Within r2SCAN+rVV10 shifted to the HSE06 gap, AcPm2K3Se6 (C2/m) (remark: 4f levels left out) is found to have a lowest photon energy with direct absorption coefficient α_dir ≥ 1 μm⁻¹ of 3.31 eV, a calculated absorption onset relative to the band gap of 0.45 eV, a lowest photon energy with direct absorption coefficient α_dir ≥ 10 μm⁻¹ of 3.48 eV, an absorption coefficient at 589 nm from direct transitions of 0.00 per μm and an ideal solar cell efficiency η (thickness L = 0.5 μm, direct absorption) of 1.9 %.
Within r2SCAN shifted to the HSE06 gap, Mo6HfCs8O24 (C2/m) is found to have a lowest photon energy with direct absorption coefficient α_dir ≥ 1 μm⁻¹ of 5.60 eV, a calculated absorption onset relative to the band gap of 0.02 eV, a lowest photon energy with direct absorption coefficient α_dir ≥ 10 μm⁻¹ of 5.89 eV, an absorption coefficient at 589 nm from direct transitions of 0.00 per μm and an ideal solar cell efficiency η (thickness L = 0.5 μm, direct absorption) of 0.0 %.
KZnVCl6 (C2/c) was studied in r2SCAN+U+rVV10 shifted to the HSE06 gap, where its lowest photon energy with direct absorption coefficient α_dir ≥ 1 μm⁻¹ equals 3.12 eV, its calculated absorption onset relative to the band gap equals 0.10 eV, its lowest photon energy with direct absorption coefficient α_dir ≥ 10 μm⁻¹ equals 5.46 eV, its absorption coefficient at 589 nm from direct transitions equals 0.00 per μm and its ideal solar cell efficiency η (thickness L = 0.5 μm, direct absorption) equals 1.1 %.
Within r2SCAN shifted to the HSE06 gap, K2CeW3O12 (R-3m) is found to have a lowest photon energy with direct absorption coefficient α_dir ≥ 1 μm⁻¹ of 3.70 eV, a calculated absorption onset relative to the band gap of 0.35 eV, a lowest photon energy with direct absorption coefficient α_dir ≥ 10 μm⁻¹ of 3.97 eV, an absorption coefficient at 589 nm from direct transitions of 0.00 per μm and an ideal solar cell efficiency η (thickness L = 0.5 μm, direct absorption) of 0.7 %.
Within r2SCAN shifted to the HSE06 gap, nickel iodate (P2_1) is found to have a lowest photon energy with direct absorption coefficient α_dir ≥ 1 μm⁻¹ of 4.44 eV, a calculated absorption onset relative to the band gap of 0.09 eV, a lowest photon energy with direct absorption coefficient α_dir ≥ 10 μm⁻¹ of 5.02 eV, an absorption coefficient at 589 nm from direct transitions of 0.00 per μm and an ideal solar cell efficiency η (thickness L = 0.5 μm, direct absorption) of 0.0 %.
Within r2SCAN shifted to the HSE06 gap, 84R-silicon carbide is found to have a lowest photon energy with direct absorption coefficient α_dir ≥ 1 μm⁻¹ of 4.64 eV, a calculated absorption onset relative to the band gap of 1.77 eV, a lowest photon energy with direct absorption coefficient α_dir ≥ 10 μm⁻¹ of 5.38 eV, an absorption coefficient at 589 nm from direct transitions of 0.00 per μm and an ideal solar cell efficiency η (thickness L = 0.5 μm, direct absorption) of 0.0 %.
NaSCN·2H2O (C2/c) was studied in r2SCAN+rVV10 shifted to the HSE06 gap, where its lowest photon energy with direct absorption coefficient α_dir ≥ 1 μm⁻¹ equals 5.57 eV, its calculated absorption onset relative to the band gap equals 0.27 eV, its lowest photon energy with direct absorption coefficient α_dir ≥ 10 μm⁻¹ equals 5.84 eV, its absorption coefficient at 589 nm from direct transitions equals 0.00 per μm and its ideal solar cell efficiency η (thickness L = 0.5 μm, direct absorption) equals 0.0 %.
AcRbGeO4 (P2_1/m) was studied in r2SCAN shifted to the HSE06 gap, where its lowest photon energy with direct absorption coefficient α_dir ≥ 1 μm⁻¹ equals 5.31 eV, its calculated absorption onset relative to the band gap equals 0.13 eV, its lowest photon energy with direct absorption coefficient α_dir ≥ 10 μm⁻¹ equals 6.26 eV, its absorption coefficient at 589 nm from direct transitions equals 0.00 per μm and its ideal solar cell efficiency η (thickness L = 0.5 μm, direct absorption) equals 0.0 %.
RbBeScO3 (P21/m) was studied in r2SCAN shifted to the HSE06 gap, where its lowest photon energy with direct absorption coefficient α_dir ≥ 1 μm⁻¹ equals 6.10 eV, its calculated absorption onset relative to the band gap equals 0.30 eV, its lowest photon energy with direct absorption coefficient α_dir ≥ 10 μm⁻¹ equals 6.40 eV, its absorption coefficient at 589 nm from direct transitions equals 0.00 per μm and its ideal solar cell efficiency η (thickness L = 0.5 μm, direct absorption) equals 0.0 %.
PbC4N6 (Pnma) was studied in r2SCAN shifted to the HSE06 gap+SOC, where its lowest photon energy with direct absorption coefficient α_dir ≥ 1 μm⁻¹ equals 4.21 eV, its calculated absorption onset relative to the band gap equals 0.00 eV, its lowest photon energy with direct absorption coefficient α_dir ≥ 10 μm⁻¹ equals 4.43 eV, its absorption coefficient at 589 nm from direct transitions equals 0.00 per μm and its ideal solar cell efficiency η (thickness L = 0.5 μm, direct absorption) equals 0.0 %.
Within r2SCAN+rVV10 shifted to the HSE06 gap, C18H26CuN4O4S2 (P-1) is found to have a lowest photon energy with direct absorption coefficient α_dir ≥ 1 μm⁻¹ of 4.64 eV, a calculated absorption onset relative to the band gap of 0.81 eV, a lowest photon energy with direct absorption coefficient α_dir ≥ 10 μm⁻¹ of 5.14 eV, an absorption coefficient at 589 nm from direct transitions of 0.00 per μm and an ideal solar cell efficiency η (thickness L = 0.5 μm, direct absorption) of 0.0 %.
Within r2SCAN+rVV10 shifted to the HSE06 gap, xenon tetrafluoride (P2_1/c) is found to have a lowest photon energy with direct absorption coefficient α_dir ≥ 1 μm⁻¹ of 5.18 eV, a calculated absorption onset relative to the band gap of 0.28 eV, a lowest photon energy with direct absorption coefficient α_dir ≥ 10 μm⁻¹ of 5.50 eV, an absorption coefficient at 589 nm from direct transitions of 0.00 per μm and an ideal solar cell efficiency η (thickness L = 0.5 μm, direct absorption) of 0.0 %.
Within r2SCAN+rVV10 shifted to the HSE06 gap, C20H13ClO2S (P-1) is found to have a lowest photon energy with direct absorption coefficient α_dir ≥ 1 μm⁻¹ of 3.42 eV, a calculated absorption onset relative to the band gap of 0.06 eV, a lowest photon energy with direct absorption coefficient α_dir ≥ 10 μm⁻¹ of 3.44 eV, an absorption coefficient at 589 nm from direct transitions of 0.00 per μm and an ideal solar cell efficiency η (thickness L = 0.5 μm, direct absorption) of 1.6 %.
V2MgK2O7 (P4_2/mnm) was studied in r2SCAN shifted to the HSE06 gap, where its lowest photon energy with direct absorption coefficient α_dir ≥ 1 μm⁻¹ equals 5.33 eV, its calculated absorption onset relative to the band gap equals 0.01 eV, its lowest photon energy with direct absorption coefficient α_dir ≥ 10 μm⁻¹ equals 5.43 eV, its absorption coefficient at 589 nm from direct transitions equals 0.00 per μm and its ideal solar cell efficiency η (thickness L = 0.5 μm, direct absorption) equals 0.0 %.
Within r2SCAN shifted to the HSE06 gap, SnPbLi4O6 (C2) is found to have a lowest photon energy with direct absorption coefficient α_dir ≥ 1 μm⁻¹ of 3.95 eV, a calculated absorption onset relative to the band gap of 0.28 eV, a lowest photon energy with direct absorption coefficient α_dir ≥ 10 μm⁻¹ of 4.43 eV, an absorption coefficient at 589 nm from direct transitions of 0.00 per μm and an ideal solar cell efficiency η (thickness L = 0.5 μm, direct absorption) of 0.1 %.
Within r2SCAN+rVV10 shifted to the HSE06 gap, Tl5BrCl4 (R-3m) is found to have a lowest photon energy with direct absorption coefficient α_dir ≥ 1 μm⁻¹ of 2.96 eV, a calculated absorption onset relative to the band gap of 0.05 eV, a lowest photon energy with direct absorption coefficient α_dir ≥ 10 μm⁻¹ of 3.96 eV, an absorption coefficient at 589 nm from direct transitions of 0.00 per μm and an ideal solar cell efficiency η (thickness L = 0.5 μm, direct absorption) of 5.0 %.
SrAlO(BO3) (Pccn) was studied in r2SCAN shifted to the HSE06 gap, where its lowest photon energy with direct absorption coefficient α_dir ≥ 1 μm⁻¹ equals 6.69 eV, its calculated absorption onset relative to the band gap equals 0.65 eV, its lowest photon energy with direct absorption coefficient α_dir ≥ 10 μm⁻¹ equals 7.66 eV, its absorption coefficient at 589 nm from direct transitions equals 0.00 per μm and its ideal solar cell efficiency η (thickness L = 0.5 μm, direct absorption) equals 0.0 %.
Within r2SCAN+rVV10 shifted to the HSE06 gap, Cd2TlRb2Br7 (I4/mmm) is found to have a lowest photon energy with direct absorption coefficient α_dir ≥ 1 μm⁻¹ of 3.32 eV, a calculated absorption onset relative to the band gap of 0.57 eV, a lowest photon energy with direct absorption coefficient α_dir ≥ 10 μm⁻¹ of 4.99 eV, an absorption coefficient at 589 nm from direct transitions of 0.00 per μm and an ideal solar cell efficiency η (thickness L = 0.5 μm, direct absorption) of 1.7 %.
SrPbZn2F8 (I-4) was studied in r2SCAN shifted to the HSE06 gap+SOC, where its lowest photon energy with direct absorption coefficient α_dir ≥ 1 μm⁻¹ equals 6.22 eV, its calculated absorption onset relative to the band gap equals 0.00 eV, its lowest photon energy with direct absorption coefficient α_dir ≥ 10 μm⁻¹ equals 6.28 eV, its absorption coefficient at 589 nm from direct transitions equals 0.00 per μm and its ideal solar cell efficiency η (thickness L = 0.5 μm, direct absorption) equals 0.0 %.
Within r2SCAN shifted to the HSE06 gap, BaSbF7 (P-1) is found to have a lowest photon energy with direct absorption coefficient α_dir ≥ 1 μm⁻¹ of 6.11 eV, a calculated absorption onset relative to the band gap of 0.44 eV, a lowest photon energy with direct absorption coefficient α_dir ≥ 10 μm⁻¹ of 8.22 eV, an absorption coefficient at 589 nm from direct transitions of 0.00 per μm and an ideal solar cell efficiency η (thickness L = 0.5 μm, direct absorption) of 0.0 %.
Within r2SCAN shifted to the HSE06 gap, KSrN3H6 (P2_1/c) is found to have a lowest photon energy with direct absorption coefficient α_dir ≥ 1 μm⁻¹ of 3.65 eV, a calculated absorption onset relative to the band gap of 0.10 eV, a lowest photon energy with direct absorption coefficient α_dir ≥ 10 μm⁻¹ of 5.79 eV, an absorption coefficient at 589 nm from direct transitions of 0.00 per μm and an ideal solar cell efficiency η (thickness L = 0.5 μm, direct absorption) of 0.7 %.
Within r2SCAN+rVV10 shifted to the HSE06 gap, Cs2MnSnS4 (Fddd) is found to have a lowest photon energy with direct absorption coefficient α_dir ≥ 1 μm⁻¹ of 3.28 eV, a calculated absorption onset relative to the band gap of 0.11 eV, a lowest photon energy with direct absorption coefficient α_dir ≥ 10 μm⁻¹ of 4.71 eV, an absorption coefficient at 589 nm from direct transitions of 0.00 per μm and an ideal solar cell efficiency η (thickness L = 0.5 μm, direct absorption) of 2.2 %.
Within r2SCAN shifted to the HSE06 gap, ReRb3H8 (I-42m) is found to have a lowest photon energy with direct absorption coefficient α_dir ≥ 1 μm⁻¹ of 3.50 eV, a calculated absorption onset relative to the band gap of 0.26 eV, a lowest photon energy with direct absorption coefficient α_dir ≥ 10 μm⁻¹ of 4.19 eV, an absorption coefficient at 589 nm from direct transitions of 0.00 per μm and an ideal solar cell efficiency η (thickness L = 0.5 μm, direct absorption) of 1.0 %.
Within r2SCAN+rVV10 shifted to the HSE06 gap, Bi2RbCs2Br9 (P321) is found to have a lowest photon energy with direct absorption coefficient α_dir ≥ 1 μm⁻¹ of 3.29 eV, a calculated absorption onset relative to the band gap of 0.07 eV, a lowest photon energy with direct absorption coefficient α_dir ≥ 10 μm⁻¹ of 3.57 eV, an absorption coefficient at 589 nm from direct transitions of 0.00 per μm and an ideal solar cell efficiency η (thickness L = 0.5 μm, direct absorption) of 2.2 %.
Within r2SCAN+rVV10 shifted to the HSE06 gap, C7H9Cl3GaN (P-1) is found to have a lowest photon energy with direct absorption coefficient α_dir ≥ 1 μm⁻¹ of 4.78 eV, a calculated absorption onset relative to the band gap of 0.00 eV, a lowest photon energy with direct absorption coefficient α_dir ≥ 10 μm⁻¹ of 4.81 eV, an absorption coefficient at 589 nm from direct transitions of 0.00 per μm and an ideal solar cell efficiency η (thickness L = 0.5 μm, direct absorption) of 0.0 %.
C4H8Cl3GaO (P21/m) was studied in r2SCAN+rVV10 shifted to the HSE06 gap, where its lowest photon energy with direct absorption coefficient α_dir ≥ 1 μm⁻¹ equals 6.72 eV, its calculated absorption onset relative to the band gap equals 0.16 eV, its lowest photon energy with direct absorption coefficient α_dir ≥ 10 μm⁻¹ equals 7.01 eV, its absorption coefficient at 589 nm from direct transitions equals 0.00 per μm and its ideal solar cell efficiency η (thickness L = 0.5 μm, direct absorption) equals 0.0 %.
PtFr2O2 (I4/mmm) was studied in r2SCAN+rVV10 shifted to the HSE06 gap, where its lowest photon energy with direct absorption coefficient α_dir ≥ 1 μm⁻¹ equals 2.94 eV, its calculated absorption onset relative to the band gap equals 0.02 eV, its lowest photon energy with direct absorption coefficient α_dir ≥ 10 μm⁻¹ equals 2.98 eV, its absorption coefficient at 589 nm from direct transitions equals 0.00 per μm and its ideal solar cell efficiency η (thickness L = 0.5 μm, direct absorption) equals 2.0 %.
nickel hexafluorosilicate (R-3) was studied in r2SCAN+U shifted to the HSE06 gap, where its lowest photon energy with direct absorption coefficient α_dir ≥ 1 μm⁻¹ equals 6.61 eV, its calculated absorption onset relative to the band gap equals 0.22 eV, its lowest photon energy with direct absorption coefficient α_dir ≥ 10 μm⁻¹ equals 7.92 eV, its absorption coefficient at 589 nm from direct transitions equals 0.00 per μm and its ideal solar cell efficiency η (thickness L = 0.5 μm, direct absorption) equals 0.0 %.
Within r2SCAN+rVV10 shifted to the HSE06 gap, C13H9CoN5O5 (C2/c) is found to have a lowest photon energy with direct absorption coefficient α_dir ≥ 1 μm⁻¹ of 3.99 eV, a calculated absorption onset relative to the band gap of 0.14 eV, a lowest photon energy with direct absorption coefficient α_dir ≥ 10 μm⁻¹ of 5.63 eV, an absorption coefficient at 589 nm from direct transitions of 0.00 per μm and an ideal solar cell efficiency η (thickness L = 0.5 μm, direct absorption) of 0.0 %.
V3Th2KO12 (C2/c) was studied in r2SCAN shifted to the HSE06 gap, where its lowest photon energy with direct absorption coefficient α_dir ≥ 1 μm⁻¹ equals 5.00 eV, its calculated absorption onset relative to the band gap equals 0.05 eV, its lowest photon energy with direct absorption coefficient α_dir ≥ 10 μm⁻¹ equals 5.13 eV, its absorption coefficient at 589 nm from direct transitions equals 0.00 per μm and its ideal solar cell efficiency η (thickness L = 0.5 μm, direct absorption) equals 0.0 %.
RbBiBe2F8 (R32) was studied in r2SCAN shifted to the HSE06 gap, where its lowest photon energy with direct absorption coefficient α_dir ≥ 1 μm⁻¹ equals 7.05 eV, its calculated absorption onset relative to the band gap equals 0.00 eV, its lowest photon energy with direct absorption coefficient α_dir ≥ 10 μm⁻¹ equals 7.09 eV, its absorption coefficient at 589 nm from direct transitions equals 0.00 per μm and its ideal solar cell efficiency η (thickness L = 0.5 μm, direct absorption) equals 0.0 %.
ZrZnCl6 (P-31c) was studied in r2SCAN+rVV10 shifted to the HSE06 gap, where its lowest photon energy with direct absorption coefficient α_dir ≥ 1 μm⁻¹ equals 4.66 eV, its calculated absorption onset relative to the band gap equals 0.05 eV, its lowest photon energy with direct absorption coefficient α_dir ≥ 10 μm⁻¹ equals 4.80 eV, its absorption coefficient at 589 nm from direct transitions equals 0.00 per μm and its ideal solar cell efficiency η (thickness L = 0.5 μm, direct absorption) equals 0.0 %.